DFT results

When AuHf<sub>4</sub>N<sub>2</sub>S (No. 187) is calculated with r²SCAN, the N_5d(E<sub>F</sub>) of Au in states/(eV·Au atom) is 0.11, the N_5d(E<sub>F</sub>) of Hf in states/(eV·Hf atom) is 0.49, the N_2p(E<sub>F</sub>) of N in states/(eV·N atom) is 0.063 and the N_3p(E<sub>F</sub>) of S in states/(eV·S atom) is 0.060.

When HfPd<sub>7</sub>Ge<sub>2</sub> (No. 139) is calculated with r²SCAN, the N_5d(E<sub>F</sub>) of Hf in states/(eV·Hf atom) is 0.21, the N_4d(E<sub>F</sub>) of Pd in states/(eV·Pd atom) is 0.11, the N_4s(E<sub>F</sub>) of Ge in states/(eV·Ge atom) is 0.051 and the N_4p(E<sub>F</sub>) of Ge in states/(eV·Ge atom) is 0.29.

We ran r²SCAN on MgZr<sub>3</sub>Co<sub>2</sub> (No. 123) and found that its N_4d(E<sub>F</sub>) of Zr in states/(eV·Zr atom) is 0.74 and its N_3d(E<sub>F</sub>) of Co in states/(eV·Co atom) is 0.21.

We ran r²SCAN on Sr<sub>8</sub>Mg<sub>2</sub>Ag (No. 12) and found that its N_4d(E<sub>F</sub>) of Sr in states/(eV·Sr atom) is 1.22 and its N_4d(E<sub>F</sub>) of Ag in states/(eV·Ag atom) is 0.029.

When LaAgAu (Pmma) is calculated with r²SCAN, the N_5d(E<sub>F</sub>) of La in states/(eV·La atom) is 1.32, the N_4f(E<sub>F</sub>) of La in states/(eV·La atom) is 0.16, the N_4d(E<sub>F</sub>) of Ag in states/(eV·Ag atom) is 0.038 and the N_5d(E<sub>F</sub>) of Au in states/(eV·Au atom) is 0.061.

We ran r²SCAN on BaCuAs<sub>2</sub> (No. 42) and found that its N_5d(E<sub>F</sub>) of Ba in states/(eV·Ba atom) is 0.52, its N_3d(E<sub>F</sub>) of Cu in states/(eV·Cu atom) is 0.41, its N_4s(E<sub>F</sub>) of As in states/(eV·As atom) is 0.022 and its N_4p(E<sub>F</sub>) of As in states/(eV·As atom) is 0.81.

When Rh2AuAl3 (P4/mmm) is calculated with r²SCAN, the N_4d(E<sub>F</sub>) of Rh in states/(eV·Rh atom) is 0.37, the N_5d(E<sub>F</sub>) of Au in states/(eV·Au atom) is 0.071 and the N_3p(E<sub>F</sub>) of Al in states/(eV·Al atom) is 0.17.

We ran r²SCAN on GeTaS<sub>2</sub> (No. 194) and found that its N_4s(E<sub>F</sub>) of Ge in states/(eV·Ge atom) is 0.066, its N_4p(E<sub>F</sub>) of Ge in states/(eV·Ge atom) is 0.28, its N_5d(E<sub>F</sub>) of Ta in states/(eV·Ta atom) is 0.61 and its N_3p(E<sub>F</sub>) of S in states/(eV·S atom) is 0.090.

When Hf<sub>3</sub>NiAl<sub>3</sub>Ge<sub>2</sub> (No. 189) is calculated with r²SCAN, the N_5d(E<sub>F</sub>) of Hf in states/(eV·Hf atom) is 0.77, the N_3d(E<sub>F</sub>) of Ni in states/(eV·Ni atom) is 0.44, the N_3p(E<sub>F</sub>) of Al in states/(eV·Al atom) is 0.12, the N_4s(E<sub>F</sub>) of Ge in states/(eV·Ge atom) is 0.008 and the N_4p(E<sub>F</sub>) of Ge in states/(eV·Ge atom) is 0.082.

When Y4CBiSb (Cmcm) is calculated with r2SCAN+rVV10, the N_4d(E<sub>F</sub>) of Y in states/(eV·Y atom) is 1.10, the N_2p(E<sub>F</sub>) of C in states/(eV·C atom) is 0.13, the N_6s(E<sub>F</sub>) of Bi in states/(eV·Bi atom) is 0.010, the N_6p(E<sub>F</sub>) of Bi in states/(eV·Bi atom) is 0.085, the N_5s(E<sub>F</sub>) of Sb in states/(eV·Sb atom) is 0.010 and the N_5p(E<sub>F</sub>) of Sb in states/(eV·Sb atom) is 0.086.

When LaPdAu<sub>2</sub>Zn<sub>2</sub> (No. 65) is calculated with r²SCAN, the N_5d(E<sub>F</sub>) of La in states/(eV·La atom) is 1.12, the N_4f(E<sub>F</sub>) of La in states/(eV·La atom) is 0.10, the N_4d(E<sub>F</sub>) of Pd in states/(eV·Pd atom) is 0.31, the N_5d(E<sub>F</sub>) of Au in states/(eV·Au atom) is 0.094 and the N_3d(E<sub>F</sub>) of Zn in states/(eV·Zn atom) is 0.011.

We ran r²SCAN on LaGaAl<sub>2</sub> (No. 38) and found that its N_5d(E<sub>F</sub>) of La in states/(eV·La atom) is 0.47, its N_4f(E<sub>F</sub>) of La in states/(eV·La atom) is 0.068, its N_4s(E<sub>F</sub>) of Ga in states/(eV·Ga atom) is 0.018, its N_4p(E<sub>F</sub>) of Ga in states/(eV·Ga atom) is 0.21 and its N_3p(E<sub>F</sub>) of Al in states/(eV·Al atom) is 0.21.

We ran r²SCAN on La<sub>6</sub>ZnGa<sub>5</sub> (No. 71) and found that its N_5d(E<sub>F</sub>) of La in states/(eV·La atom) is 0.85, its N_4f(E<sub>F</sub>) of La in states/(eV·La atom) is 0.096, its N_3d(E<sub>F</sub>) of Zn in states/(eV·Zn atom) is 0.010, its N_4s(E<sub>F</sub>) of Ga in states/(eV·Ga atom) is 0.034 and its N_4p(E<sub>F</sub>) of Ga in states/(eV·Ga atom) is 0.42.

We ran r²SCAN on FrAu (No. 63) and found that its N_5d(E<sub>F</sub>) of Au in states/(eV·Au atom) is 0.001.

We ran r²SCAN on Sc<sub>2</sub>MoFe<sub>3</sub> (No. 194) and found that its N_3d(E<sub>F</sub>) of Sc in states/(eV·Sc atom) is 0.77, its N_4d(E<sub>F</sub>) of Mo in states/(eV·Mo atom) is 0.76 and its N_3d(E<sub>F</sub>) of Fe in states/(eV·Fe atom) is 0.66.

When ordered Mg<sub>1.5</sub>Zn<sub>0.5</sub>Pd (No. 123) is calculated with r²SCAN, the N_4d(E<sub>F</sub>) of Pd in states/(eV·Pd atom) is 0.18 and the N_3d(E<sub>F</sub>) of Zn in states/(eV·Zn atom) is 0.004.